First-principles data

| Compound | Symmetry | System | Theory | Remark | Heat of formation [eV per atom] | experiment |
|---|---|---|---|---|---|---|
| TiO2-II | Pbcn | - | RPBE | doubtful: it includes the strain energy of another functional's geometry | -2.8 | TiO2 (phase not stated): formation enthalpy = -944.7 kJ/mol (298 K) |
| GeN8Si2Sn3 | Pm | - | PET-MAD-S 1.6 (machine-learned potential) | - | -0.3 | - |
| IrNiSi2 | P4mm | - | DFT-PBE | - | -0.5 | - |
| Ta3WC2N2 | Cm | - | TPSS | doubtful: it includes the strain energy of another functional's geometry | -0.7 | - |
| Ba2FeTaO6 | P4/mmm | - | rSCAN | not the ground state; doubtful: it includes the strain energy of another functional's geometry | -2.9 | - |
| Hf3S8Zr | I-42m | - | PET-OMAD-S (machine-learned potential) | - | -1.4 | - |
| CoMnRuSi | F-43m | - | vdW-DF-cx | - | -0.4 | - |
| LuNbO8TaY | P2 | - | DFT (LDA) | doubtful: it includes the strain energy of another functional's geometry | -3.6 | - |
| cubic Cu2Se | - | - | PET-OMat-S (machine-learned potential) | - | 0.0 | formation enthalpy = -55 kJ/mol (α cubic) |
| CoCu | P-3m1 | - | MACE-MPA-0 (machine-learned potential) | - | 0.1 | - |
| GaInO3 | R32 | - | DFT-PBE | - | -1.6 | - |
| Ag2S | Cmce | - | DFT (r2SCAN) | - | -0.1 | Ag2S (α): formation enthalpy = -33 kJ/mol, or -0.114 eV/atom (298.15 K) |
| GeP8Si5 | Pm | - | PW91 | doubtful: it includes the strain energy of another functional's geometry | 0.0 | - |
| S3SeW2 | - | 2D sheet | PET-OMat-S (machine-learned potential) | - | -0.8 | - |
| C2N2Ti3V | Cm | - | r2SCAN+rVV10 | doubtful: it includes the strain energy of another functional's geometry | -1.4 | - |
| BaO4S | Cmcm | - | SevenNet-0 (machine-learned potential) | - | -2.3 | BaO4S (barite, Pnma): formation enthalpy = -1465 kJ/mol, or -2.531 eV/atom (298 K) |
| HfSiC2 | P63mc | - | DFT-PBEsol | - | -0.1 | - |
| MgRhP2 | R3m | - | revPBE | doubtful: it includes the strain energy of another functional's geometry | -0.2 | - |
| ZnAuAlO4 | R3m | - | SevenNet-l3i5 (machine-learned potential) | - | -1.3 | - |
| CHf3N2 | C2/m | C2/m order with 44% unlike pairs | DFT (r2SCAN) | - | -1.8 | - |
| AlGaIn2Sb4 | R3m | - | DFT (LDA) | - | -0.1 | - |
| GaY2BN4 | Cm | - | DFT (LDA) | doubtful: it includes the strain energy of another functional's geometry | -1.2 | - |
| AsGaInSb | Pmm2 | - | PET-OMAD-S (machine-learned potential) | - | -0.1 | - |
| Ba2NbO6Sc | Pmm2 | - | DFT-PBE | - | -3.1 | - |